amorphous ternary oxide containing indium and gallium in a mole ratio of 2 to 1, In atom (bonded to 7 O; 2.75 Å from the defect) at interstitial H (charge -1; as a hydroxyl; nearest metals Ga at 2.3 Å, In at 2.4 Å, In at 2.5 Å, In at 2.7 Å and In at 2.8 Å) by HSE06 on r²SCAN geometries (remark: such values missed their lab check, which had only other elements; a learned potential made the glass; it may ionize in a larger cell; metals trap two of the electrons, and in HSE06 such forms are almost never as stable as charge +1) -> QCC C_Q for In-115 -188 MHz
2H-MoSe2 (P63/mmc), interstitial Ti by r²SCAN+rVV10 with HSE06 band edges (remark: a lower state may be missing) -> zero-phonon transition energy for hole capture by the q = +1 defect 0.94 eV, dFC (hole capture, initial charge state +1) 0.07 eV, PL band width W(300 K) for hole capture by the +1 state 0.14 eV
monoclinic ZrO2 (P21/c), Al on Zr's site next to Ga on Zr's site, charge -1, spin 1/2, about C1 symmetry by DD-PBE0 on HSE06 geometries (remark: this charge is never the stable one) -> N↑ − N↓ summed over all Al atoms -0.01 electrons, N↑ − N↓ summed over all Ga atoms 0.00 electrons, N↑ − N↓ summed over all O atoms 1.02 electrons, N↑ − N↓ summed over all Zr atoms -0.01 electrons
MoOBr on Si-terminated Mo3Si(110) with 8.9 O atoms per nm² preadsorbed, periodic surface cell of 1.35 square nanometres by optB88-vdW//rev-vdW-DF2 (remark: the same calculation in rev-vdW-DF2 missed its lab check on clean surfaces; the surface itself rearranges; the layer has a lower arrangement that the search missed) -> adsorption energy E_ads (negative = bound) -4.90 eV
amorphous ternary oxide containing gallium and zinc in a mole ratio of 1 to 2, O atom (bonded to 1 Ga and 3 Zn; 2.64 Å from the defect) at interstitial H (charge +1; as a hydroxyl; nearest metals Ga at 2.2 Å, Ga at 2.4 Å, Zn at 2.5 Å, Zn at 2.7 Å and Zn at 2.9 Å) by DFT (r2SCAN) (remark: not checked against measurements; a learned potential made the glass; without the cell's charged background, about 0.2 eV higher per unit of positive charge; with the core hole its sign may differ) -> initial-state ΔBE(O 1s) vs. the O mean in the defect-free film -0.10 eV, initial-state O 1s core-level binding energy shift relative to the same atom in the defect-free structure 0.12 eV
amorphous ternary oxide containing indium and zinc in a mole ratio of 2 to 1, O atom (neighbours Zn at 1.95 Å (which has 4 O), Zn at 2.02 Å (5 O), In at 2.18 Å (5 O), In at 2.44 Å (6 O)), quenched sample no. 8, free of defects, convolved with a 1 eV broadening function, energies calibrated on the observed peak of ZnO by r²SCAN with half a core hole (remark: such values missed their lab check; a learned potential made the glass) -> leading-edge position of the O K-edge XAS at σ_abs = 0.25 Mb 531.40 eV, intensity-weighted mean energy of the O K-edge absorption (528–548 eV) 538.41 eV, O K-edge XANES peak energy (peak 1 of 2) 533.4 eV, O K-edge absorption peak energy (2nd of 2 peaks) 538.6 eV
gas-phase reaction Si(OCH3)(OH)3 + H2O → Si(OH)4 + CH3OH by PW6B95-D3(BJ)//ωB97X-D3(BJ) -> enthalpy of reaction at 298 K 2.2 kJ/mol
hexagonal La2O3 (P-3m1), v(O)-Y(La) complex, charge state -2, at the O site with 6 La neighbors at 2.73 Å by DFT (r2SCAN) (remark: leaves out electrons in basins with no nucleus) -> average net Bader charge of 2 oxygen atoms at a distance of 2.3 Å from the defect centre -1.42 e, Bader atomic charge at a single O site (distance to defect centre: 2.9 Å) -1.47 e, Bader atomic charge at a single La site (distance to defect centre: 3.0 Å) 1.92 e, average net Bader charge of 2 lanthanum atoms at a distance of 3.1 Å from the defect centre 1.92 e, Bader atomic charge at a single La site (distance to defect centre: 3.2 Å) 1.95 e, 2-atom average QTAIM charge for the lower-valued of 2 kinds of O site 3.3 Å from the defect centre -1.42 e
the reaction SiH3CH3* → SiH2CH3* + H* on Si-terminated tetragonal WSi2(112) precovered with 8.0 Cl per nm², 1.24 nm² cell by rev-vdW-DF2 (remark: this method missed its lab check on clean surfaces' barriers; the surface itself rearranges; the layer rearranges into a lower form than its reference; the layer has a lower arrangement that the search missed; counts from the reactant's rearranged layer; the top may be too high, as its layer is in a higher form than the reactant's; may include a further rebuilding of the surface) -> barrier height from the adsorbed reactant to the transition state 1.82 eV
tetragonal PbZr0.5Ti0.5O3(001) thin film (space group P4mm) with chromium (001) top and bottom electrodes shorted together, 17 cation planes thick, ending in PbO, ordered alloy, bcc Cr strained to fit the film, abrupt single-domain model by r²SCAN+rVV10 (remark: not checked against measurements; a band edge is near the Fermi level in r2SCAN+rVV10, so carriers may spill into the film) -> Pz(film center)/Pz(bulk) 102 %
silanol-bearing α-cristobalite SiO2(101) (4.9 single SiOH/nm²), one impact of a neutral 25 eV Ar atom, incident along the surface normal, on a trajectory passing 0.60 Å from the H atom 0.1 Å above the top and 1.31 Å from the O atom 0.3 Å below the top, substrate at 0 K, at the moment of maximum force on the projectile by RPBE on r²SCAN geometries (remark: not checked against measurements; one trajectory, not a mean) -> potential energy V (zero for the slab at rest with the projectile far away) 5.71 eV
the reaction Al(CH3CH(CH2)CH3)3* → Al(CH3CH(CH2)CH3)2* + CH3CH(CH2)CH3* on Al/Ni-terminated NiAl(110) precovered with 1.8 PF3 per nm², 1.64 nm² cell by RPBE//rev-vdW-DF2 (remark: the saddle has no imaginary mode on a rigid slab) -> energy of the activated complex relative to the reactant in the gas phase 1.16 eV
argutite (GeO2), N(O)-N(O) complex, spin-1/2 center with charge +1 and roughly C1 symmetry by r²SCAN on HSE06 geometries (remark: this charge is never the stable one) -> N↑ − N↓ summed over all Ge atoms 0.03 electrons, N↑ − N↓ summed over all N atoms 0.79 electrons, N↑ − N↓ summed over all O atoms 0.17 electrons
HfO2 (Pca21), Ti on Hf's site next to interstitial O, charge +1, spin 1/2, about C1 symmetry by hybrid DFT (HSE06) (remark: this charge is never the stable one; the electron may be partly the host's own) -> N↑ − N↓ summed over all Hf atoms 0.00 electrons, N↑ − N↓ summed over all O atoms 1.02 electrons, N↑ − N↓ summed over all Ti atoms -0.01 electrons
MoSi2 (I4/mmm), V_Mo-V_Si divacancy by PBEsol + transition-state theory with r²SCAN vibrations (remark: the same calculation in r2SCAN missed its lab check on diffusion in compounds; a lower path may exist; an unusually large prefactor, for which the harmonic approximation is untested) -> log₁₀(Dd / cm² s⁻¹) of the defect itself at 300 °C, perpendicular to the c axis -32.9
polar orthorhombic (Pca21) HfO2 with Y on 6.25% of the cation sites and Nb on 6.25% of the cation sites, film orientation (001), 0% biaxial strain, single quasi-random Hf28Y2Nb2O64 supercell, lowest unconstrained path located for switching 32 formula units by HSE06 on r²SCAN+rVV10 geometries -> theoretical E_gap (at the transition state) 4.66 eV
β-Ga2O3, P(O), O site surrounded by 3 Ga atoms averaging 1.91 Å away, m_tot(q = 0) = 1 μB, m_tot(q = -1) = 0 μB by DD-r²SCAN (remark: one charge is never the lowest (negative U); such values missed their lab check) -> PL FWHM (0 K, electron capture, initial charge 0) 0.50 eV
θ-Al2O3 (C2/m), v(Al)-Hf(Al) complex, defect charge +1, electron spin 3/2, sites Al (CN 4, ⟨Al–O⟩ = 1.77 Å) and Al (CN 4, ⟨Al–O⟩ = 1.77 Å), point symmetry close to Cs by DD-PBE0 on HSE06 geometries (remark: the ground state is unsure) -> N↑ − N↓ summed over all Al atoms -0.04 electrons, N↑ − N↓ summed over all Hf atoms -0.01 electrons, N↑ − N↓ summed over all O atoms 3.04 electrons
diffusion of Si along the coincidence interface between Rh(111) and N-terminated TiN(111), 16:13 heterointerface supercell, azimuthal angle 13.9°, misfit strain of -0.4% and -0.4% accommodated in TiN by DFT (PBEsol) (remark: the same calculation in r2SCAN missed its lab check; an idealized interface) -> migration barrier of the Si_Rh–V_Rh complex in the [-101] direction 1.65 eV, migration barrier of the Si_Rh–V_Rh complex in the [1-21] direction 1.65 eV
the gas-phase dissociative ionization e⁻ + Sc(NMe2)2(OH) → Sc(NMe2)(OH)⁺ + NMe2 + 2 e⁻ by CCSD(T)//ωB97X-D3(BJ) (remark: not checked against measurements) -> reaction threshold energy from thermochemistry at 0 K 9.49 eV
TiSi (Pnma), Ni diffusion by exchange with a vacancy, replacing silicon, paired with a silicon vacancy, axes b < c < a, rich limits from the pure elements or spontaneous vacancy formation, competing compounds not considered by optB86b-vdW on r²SCAN geometries (remark: the same calculation in r2SCAN missed its lab check; an upper bound; diffusion in real samples may be far faster) -> Ea for diffusion, equilibrium cv, Ti-rich 3.83 eV, Ea for diffusion, equilibrium cv, Si-rich 5.37 eV
O_i near the a-HfO2/a-InGaZnO4 interface, d = 1.1 Å from interface 1 (a-InGaZnO4 side), Hf_1O_1Zn_1 neighbour shell at q = +2, In_2Zn_1 at q = -2 by hybrid DFT (HSE06) (remark: one site in one model; the glass itself may hold the carrier; includes a wider rearrangement of the stack; the defect moves or rebonds away from this site; not converged with the cell's size; this method missed its lab check; includes rebonding) -> vertical charge transition level above the VBM of amorphous InGaZnO4 (charge -1 → -2) 3.10 eV, structural relaxation energy after vertical charging, q = -1 to q = -2 1.33 eV, vertical charge transition level above the VBM of amorphous InGaZnO4 (charge -2 → -1) 0.49 eV, structural relaxation energy after vertical charging, q = -2 to q = -1 1.28 eV, ΔQ (-1/-2) 10.2 amu^½ Å
N on O's site with added H near the interface of amorphous SiO2 on amorphous InGaZnO4 (model 2), 1.5 Å into the amorphous InGaZnO4 from interface 1 by DFT (r2SCAN) (remark: one site in one model; a metastable level in HSE06; the glass itself may hold the carrier; the passivant doesn't stay bonded at the defect; a nearby site is lower; a lower state of another sort isn't counted; includes a wider rearrangement of the stack; an unsure charge correction; its depth differs with its charge; the same calculation in HSE06 missed its lab check) -> ε(+5/+4) − E_VBM, a-InGaZnO4 1.22 eV, ε(+4/+3) − E_VBM, a-InGaZnO4 0.73 eV
Si2H6(a) → SiH3SiH2(a) + H(a) on the Mo(321) surface with a preadsorbed chlorine density of 7.2 atoms/nm², periodic surface cell of 1.11 square nanometres by harmonic transition-state theory on RPBE//rev-vdW-DF2 (remark: the layer rearranges into a higher form than its reference, and a lower one may exist; an adsorbate has partly split; an adsorbed state may be short-lived) -> base-10 logarithm of the per-site reverse rate constant in s⁻¹ at 300 °C and unit coverages 2.6